ωB97M-V/SMD//B3LYP-D4 with no outer waters gives [Hf(SO4)(H2O)7]²⁺(aq) (square antiprismatic, singlet, ligand bound by 1 sulfuryl O; ligand, in any protonation state: sulfate) a Wiberg bond order from Hf to the ligand's sulfuryl O of 0.67, a smallest Hf–O(water) Wiberg bond index (WBI) of 0.37 and a largest Hf–water Wiberg bond order of 0.44.
RPBE on rescaled r²SCAN geometries predicts that Cl trapped at a vacancy of Ru in Ru2Al3 [I4/mmm] (Cl next to 4 Ru and 5 Al, one Al atom moved from its own site to a site of Ru, including the vacancy's formation, Cl taken from Cl2 gas, removed Ru referred to the pure element) (remark: not checked against measurements) has an energy of solution ΔE_sol (ZPE not included) of 4.00 eV and a ZPE-corrected solution energy (ZPE from r2SCAN) of 4.04 eV.
HSE06 (partly with r²SCAN force constants) + T-matrix and Boltzmann transport predicts that V on C's site in 4H-SiC [P63mc] (4H polytype, quasi-cubic (k) C site, charge +3, V relaxed off the site, like an interstitial beside a vacancy, no free-carrier scattering, 1e20 defects/cm³, averaged over directions) (remark: the same calculation in r2SCAN missed its lab check on dopants that give free carriers; the defect's scattering is probably a little low; from a small supercell, whose images affect the defect strongly) has a LTC at 300 K with the defect modelled solely by changes in interatomic force constants of 167 W m-1 K-1.
RPBE//r²SCAN+rVV10 gives the removal of one surface atom as ZrF4(g) on hydroxylated monoclinic ZrO2 (-111) slab, 4.5 bridging OH per nm², 3.0 OH per nm² replaced by F (surface area of 1.33 nm² per cell) (remark: not checked against measurements; an upper bound) a lowest removal energy found among the sites, with any ligands supplied by the surface of 2.92 eV.
PBE0-D3(BJ)//ωB97X-D3(BJ) gives the gas-phase dissociative ionization e⁻ + HfCl(OMe) → Hf(OMe) + Cl⁺ + 2 e⁻ (remark: not checked against measurements; the spin-orbit correction may lower a closed shell slightly too much) an Eth (thermochemical, 0 K) of 18.09 eV.
a mean-field microkinetic model on r²SCAN+rVV10//rev-vdW-DF2 (worse than guessing on published processes) gives thermal atomic layer deposition of molybdenum from Mo(N(CH3)2)4 and Si2H6 on the Mo(110) surface (doses: 10 Pa for 2 s then 100 Pa for 10 s, with 5 s purges) (remark: this model missed its lab check; the model has no sink for the precursor's carbon, so any that stays limits growth; saturation is unsure, as dense layers rebuild the surface; no growth of Mo, with solid Si3N4 favoured; that may be false, as this functional puts deposition too far uphill) a net growth per cycle of molybdenum at a deposition temperature of 300 °C of 0.00 atoms/nm² and a net growth per cycle of molybdenum at a deposition temperature of 400 °C of 0.00 atoms/nm².
HSE06 predicts that interstitial Na in wurtzite GaN [P63mc] (in the lowest form on its migration path) (remark: not checked against measurements) has a lowest principal value of the elastic dipole tensor for q = +1, EF = E_VBM (positive = expansive) of 8.4 eV, a P2 (principal elastic dipole components ordered P1 ≤ P2 ≤ P3, positive = expansive), q = +1, EF = E_VBM of 15.3 eV and a largest principal value of the elastic dipole tensor in charge state +1 with the Fermi level at the VBM (positive for lattice expansion) of 15.3 eV.
transition-state theory on optB88-vdW//r²SCAN+rVV10 gives the reaction [C4H9S]* + MoCl5 → Cl* + [C4H9S]MoCl4 at a full inhibitor layer of butanethiol (bound by BuSH → C4H9S* + H*; 5.1 per nm²) on bare (001) face of TiSi2 in the C54 structure (Strukturbericht notation) (cell footprint 1.57 nm², gas pressure set to 10 Pa) (remark: not checked against measurements; each molecule is taken to wait as the bound ion; from a constrained structure, not a true saddle; other bonds change too; the adsorbed precursor is ionized, so this holds only at about one per cell; the slab has a lower form; with estimated vibrations) an Ea(from adsorbed state, 400 °C) in the Arrhenius rate law of 1.58 eV and a log k (base 10, k in s⁻¹) for the surface reaction from the adsorbed state at 400 °C of -1.1.
ωB97M-V/SMD//B3LYP-D4 with 12 explicit outer waters gives [Zn(C2H3N3)2(H2O)4]²⁺(aq) (octahedral, singlet, ligand bound by 2 ring N, protonated at ring N ×2; ligand, in any protonation state: 1,2,4-triazole) a summed IAO partial charge of the outer waters of 0.39 e.
LDA predicts that the P21/c monoclinic phase of ZrO2 with Y dopants on 3.12% of cation sites and Ta co-dopants on 3.12% (zero stress, one Zr30YTaO64 special quasirandom structure (SQS)) (remark: not checked against measurements) has a mean optical dielectric constant of 5.30.
ωB97M-V//ωB97X-D3(BJ) predicts that the gas-phase dissociation GeMe3(NMe2)⁺ → GeMe2(NMe2)⁺ + CH3 (remark: not checked against measurements) has a fragmentation energy at 0 K of 1.76 eV.
transition-state theory on r²SCAN+rVV10 gives (dimethylamino)trimethylsilane adsorbed on clean cobalt (0001) surface (cell footprint 0.84 nm², gas pressure set to 10 Pa) a log10(equilibrium coverage) of the molecularly adsorbed species at 250 °C, as a fraction of sites and with reactions neglected of -4.3.
transition-state theory on r²SCAN+rVV10 predicts that the reaction [C4H7O]* + Ru(tmm)(CO)3 → [C4H7O]Ru(tmm)(CO)2* + CO (Ru(tmm)(CO)3 = tricarbonyl(trimethylenemethane)ruthenium) at a full inhibitor layer of butanal (bound by butanal → C4H7O* + ½ H2; 5.6 per nm²), less one molecule per cell, on TiN (100), bare (cell footprint 1.78 nm², gas pressure set to 10 Pa) (remark: not checked against measurements; from a constrained structure, not a true saddle; with estimated vibrations) has a log10(r_net / s⁻¹) per site at 150 °C, competing reactions neglected of -23.4, a log10(r_net / s⁻¹) per site at 250 °C, competing reactions neglected of -19.4 and a log10(r_net / s⁻¹) per site at 350 °C, competing reactions neglected of -16.6.
rev-vdW-DF2 gives the band of the O-H stretch of hydrogen-bonded OH bonded to Si (the highest in wavenumber of 3 such; one mode per cell) at the reacting site after the step O-H* + SiMe2(NMe2)2 → O-SiMe(NMe2)2* + CH4 on a-SiO2 (4.1 OH/nm²) (in-plane cell area of 1.5 nm²) (remark: such values missed their lab check in r2SCAN+rVV10; one small patch, and a learned potential made the glass; the product may have lower forms) a harmonic normal-mode frequency of 3273 1/cm.
HSE06 gives the N_O defect in monoclinic HfO2 (charge 0, spin 1/2, on the O site with 3 Hf at a mean 2.08 Å, about C1 symmetry, nucleus: O with 3 Hf at 2.05 to 2.13 Å, 2.79 Å from the atom with the most spin) (remark: this charge is never the stable one) a ¹⁷O A_iso of -6.73 MHz, an A_dip(¹⁷O) (A∥ = A_iso + 2A_dip) of -4.44 MHz, a CQ(¹⁷O) of -0.61 MHz, a quadrupole asymmetry parameter of 0.89, a spin density integrated over the atom's Voronoi cell of 0.026 electrons and a l = 0 projected spin population in the atom's PAW sphere of 0.001 electrons.
B3LYP-D4/C-PCM gives hydrolytic silicon–silicon bond rupture facilitated by ethane-1,2-diamine in a Si(SiH3)(OH)2-SiH3 cluster representing silicon in aqueous medium (associative attack at 1 molar etchant, with 3 more water molecules included explicitly) (remark: this method missed its lab check) a Gibbs free energy rise ΔG (25 °C, between the two barrier-defining points of ωB97M-V) of 52.1 kJ mol⁻¹.
HSE06 predicts that a vacancy of Si in HfSiO4 [I41/amd] (charge -3, spin 1/2, about Cs symmetry, nucleus: Si with 4 O at 1.62 to 1.63 Å, 3.73 Å from the atom with the most spin) (remark: this charge is never the stable one) has a spin density integrated over the atom's Voronoi cell of 0.010 electrons, a l = 0 projected spin population in the atom's PAW sphere of 0.003 electrons, a Np↑ − Np↓ in the atom's PAW sphere of 0.006 electrons and a d-orbital spin population in the atom's PAW sphere of 0.002 electrons.
BEEF-vdW on rev-vdW-DF2 geometries predicts that an ordered monolayer of the phosphonic acid C11H25O3P (R-PO(OH)2 → RPO3H* + ½ H2, R = undecyl) on bare Ru(0001) substrate (remark: not checked against measurements; a small difference, which magnifies errors) has an energy change per molecule added on taking the packing density from 3.17 to 3.97 per nm² (negative if energy is released) of -2.8 eV and an energy change per molecule added on taking the packing density from 3.97 to 4.54 per nm² (negative if energy is released) of -1.2 eV.
B3LYP-D4/C-PCM gives the second intermediate in the aqueous cleavage of the Si-O bond of Si(OH)3-OAl(OH)2(H2O) (a cluster model of a silicate of Al) by HF (3 further explicit waters, etchant at 1 mol/L, associative path; at this point: adduct) a Si–O_LG distance (LG: leaving group) of 1.610 Å, a new Si–F bond length of 1.727 Å and a ∠(new bond, bond to LG) of 96 °.
PBEsol on HSE06 geometries predicts that a Si dangling bond (backed by three Si, a centre of the Pb family) (charge +1; 1.5 Å into the Si from the interface; nearest its centre are Si at 0.0 Å, Si at 2.3 Å and Si at 2.4 Å) in a stack of structural model 2 of SiO2 on (110)-oriented Si (remark: atoms' shifts narrowly missed their lab check; one small model of the interface) has an initial-state ΔBE(Si 2p) due to the defect (single atom, higher ΔBE of 2 site types 3.9 Å from defect center) of 0.36 eV, an initial-state O 1s BE with the defect minus that without it, for one atom 3.9 Å from the defect center of 0.25 eV, an initial-state Si 2p BE with the defect minus that without it, for one atom 4.1 Å from the defect center of 0.30 eV and an initial-state contribution to the defect-induced Si 2p binding-energy shift ΔEB, averaged over 2 atoms at a distance of 4.2 Å from the defect center of 0.29 eV.
r²SCAN+rVV10 predicts that Si2Cl6 precursor or reactant on a fluorinated α-Al2O3(0001) surface with 15.3 bridging fluorine atoms per nm² (intact molecule, surface coverage 0.73 nm^-2) has a surface deformation energy of 0.00 eV, a molecular deformation energy on adsorption of 0.07 eV, an interaction energy between the deformed adsorbate and the deformed surface of -0.48 eV and a nonlocal dispersion component of E_ads of -0.39 eV.
r²SCAN+rVV10 predicts that (dimethylamino)trimethylsilane adsorbed on bare W(110) (1.13 nm² cell) has a molecular adsorption energy (negative if bound) of -1.38 eV.
rev-vdW-DF2//r²SCAN+rVV10 gives trimethyl(pyrrolidino)silane adsorbed on hydroxylated anatase TiO2(001), with 4.7 terminal OH per nm² (coverage 0.78 per nm², reacted: SiC7H18N (with H from the surface, unbound)) (remark: not checked against measurements; the real surface's reconstruction is left out; other products may be lower) an energy change on reactive adsorption of the gas-phase molecule (negative if exothermic) of -1.39 eV.
CCSD(T)//ωB97X-D3(BJ) predicts that the gas-phase dissociative ionization e⁻ + FeOF2 → FeOF⁺ + F + 2 e⁻ (remark: not checked against measurements; some of this molecule's thresholds have a large triples correction; a ground state's spin is unsure; spin-contaminated) has an Eth (thermochemical, 0 K) of 14.32 eV.